Calculated properties

* trigonal K3PaSn2O6 [P-3m1, No. 164]: DFT-r2SCAN calculated band gap 2.73 eV